Computed values

Q: What does r²SCAN+rVV10 give for hexagonal gallium telluride [#194]?
A: The formation energy is -0.4 eV/atom.
In experiments on GaTe (C2/m), the formation enthalpy is -78 kJ/mol (298 K, calorimetry).

Task: estimate the r2SCAN result for the (001) surface of Zr3AlN [Cmcm] (ending in Zr over N and, on the other side, ending in ZrAl over Zr).
Answer: mean surface energy 1.98 J/m² and mean tensile surface stress averaged over directions 2.9 N/m

Q: What does r²SCAN+rVV10 with HSE06 band edges give for carbon replacing phosphorus in CuP10 [#2] (atomic position 2i: 0.17, 0.13, 0.01)?
A: The transition level above valence band (0/-1) is 0.30 eV and the transition level below conduction band (0/-1) is 1.38 eV.

Task: estimate the r2SCAN result for the (01-18) facet of lead sesquioxide (Pb2O3) [#148] (terminated by half a plane of O, with Pb, half a plane of O and Pb beneath, from the bulk band edges).
Answer: electron affinity 3.7 eV

Task: estimate the r²SCAN with HSE06 band edges result for a zinc antisite on the barium site in barium zinc pyrophosphate (BaZnP2O7) [#2] (in the growth regime where the defect forms most readily).
Answer: formation energy with Fermi level in mid gap 1.65 eV

Task: estimate the HSE06 result for the niobium self-interstitial in NbSr2N3 [#15].
Answer: transition level above valence band (+1/0) 2.33 eV, transition level below conduction band (+1/0) 1.03 eV, transition level above valence band (0/-1) 2.66 eV and transition level below conduction band (0/-1) 0.70 eV

Q: What does r²SCAN with HSE06 band edges give for silicon replacing aluminum in monoclinic aluminum niobate (remark: further charges may be stable)?
A: The transition level above valence band (+1/0) is 3.75 eV and the transition level below conduction band (+1/0) is 0.92 eV.

Task: estimate the r²SCAN+rVV10 result for the (0001) facet of InGeS3 [#162] (terminated by 3 S, with Ge beneath, from the bulk band edges).
Answer: ionization energy 6.3 eV

Q: What does r²SCAN with HSE06 band edges give for Pt on Ba's site in Ba2PtZrO6 [Fm-3m] (remark: further charges may be stable)?
A: The zero phonon line (electron capture at charge +1) is 2.46 eV, the relaxation energy (electron capture at charge +1) is 1.64 eV, the emission peak if radiative (electron capture at charge +1) is 0.82 eV and the emission width at 300 K (electron capture at charge +1) is 0.74 eV.

Q: What does r2SCAN give for a neutral carbon vacancy defect in Ti3C2N [#71] (carbon-rich environment)?
A: The unrelaxed formation energy is 1.63 eV and the change of net moment is 0.0 μB.

Task: estimate the r²SCAN+rVV10 result for the (10-1) surface of C16H26Cu2N4O12 [P-1] (ending in H (out of CH3O2) over H (out of H2O), CH (out of CH2O), H, C, H, 2 H, H, O, HO (out of CH2O), C, HO (out of H2O), C3N, CH2O2 (out of CH3O2) and O).
Answer: outer atoms move out from slab middle (H) -0.15 Å

Task: estimate the r²SCAN with HSE06 band edges result for antimony replacing germanium in stannite copper zinc germanium sulfide [#121].
Answer: emission width at 300 K (electron capture at charge +1) 0.32 eV